{"formula": "α-Hg2MoO4", "sg": "C2/c", "case": "(010) surface", "xc": "r²SCAN+rVV10", "ionization potential (semilocal DFT) [eV]": 6.73, "electron affinity at the semilocal level [eV]": 4.83}
{"formula": "monoclinic CrV₂O₇", "sg": "C2", "xc": "r²SCAN+U", "magnetization [T]": 0.18, "E(lowest non-FM order) − E(FM) [meV per magnetic atom]": 6.1}